With r2SCAN+U, we obtain for the thallium plutonium bromide Tl2Pu2Br7 (Cmmm, No. 65) a Pu spin moment magnitude (with SOC) of 5.10 Bohr magnetons and a spin contribution to the total magnetic moment with SOC of 10.73 μB per formula unit.

Calculations on the thallium cobalt bromide Tl4CoBr6 (Cc, No. 9) with r2SCAN+U+rVV10 yield a Co spin moment magnitude (with SOC) of 2.57 Bohr magnetons and a spin contribution to the total magnetic moment with SOC of 3.00 μB per formula unit.

With DFT-r2SCAN, we obtain for the Nb-Fe-Sn compound NbFeSn (F-43m, No. 216) a Nb spin moment magnitude (with SOC) of 0.55 Bohr magnetons, a Fe spin moment magnitude (with SOC) of 1.79 Bohr magnetons and a spin contribution to the total magnetic moment with SOC of 1.00 μB per formula unit.

Calculations on Mn2PdPt3 (Pmc21) with DFT-r2SCAN yield a Mn spin moment magnitude (with SOC) of 4.05 Bohr magnetons.

With r2SCAN+rVV10, we obtain for the potassium iron niobium telluride KFeNbTe3 (P21/m, No. 11) a Fe spin moment magnitude (with SOC) of 2.94 Bohr magnetons, a Nb spin moment magnitude (with SOC) of 0.69 Bohr magnetons and a spin contribution to the total magnetic moment with SOC of 2.00 μB per formula unit.

With r2SCAN+U, we obtain for the cerium americium oxide CeAm2O4 (Pbam, No. 55) a Ce spin moment magnitude (with SOC) of 0.92 Bohr magnetons, an Am spin moment magnitude (with SOC) of 5.49 Bohr magnetons and a spin contribution to the total magnetic moment with SOC of 13.67 μB per formula unit.

With DFT-r2SCAN, we obtain for the Ni-Rh-Pt compound Ni8RhPt2 (C2/m, No. 12) a Ni spin moment magnitude (with SOC) of 0.89 Bohr magnetons, a Rh spin moment magnitude (with SOC) of 0.90 Bohr magnetons, a Pt spin moment magnitude (with SOC) of 0.36 Bohr magnetons and a spin contribution to the total magnetic moment with SOC of 8.14 μB per formula unit.

With DFT-r2SCAN, we obtain for Pd2Pt (I4/mmm) a Pd spin moment magnitude (with SOC) of 0.27 Bohr magnetons, a Pt spin moment magnitude (with SOC) of 0.24 Bohr magnetons and a spin contribution to the total magnetic moment with SOC of 0.75 μB per formula unit.

Calculations on Ti2TaVC4 (P2/m) with DFT-r2SCAN yield a V spin moment magnitude (with SOC) of 0.29 Bohr magnetons and a spin contribution to the total magnetic moment with SOC of 0.37 μB per formula unit.

With r2SCAN+rVV10, we obtain for Rb2CmCl5 (Pnma, No. 62) an absolute local spin moment on curium including SOC of 6.53 Bohr magnetons.

With DFT-r2SCAN, we obtain for MnAu6In2 (P42/mnm) a Mn spin moment magnitude (with SOC) of 4.21 Bohr magnetons.

Calculations on the cesium rubidium neptunium oxide CsRbNpO4 (I4mm, No. 107) with r2SCAN+U yield a Np spin moment magnitude (with SOC) of 0.90 Bohr magnetons.